{"compound": "Mg3Zn4O7", "space_group": "Cm", "system": "ordered, space group Cm, 43% unlike pairs", "method": "rigid-ion Morse (force field)", "energy relative to the Cm order with 48% unlike pairs [meV/atom]": 0.100}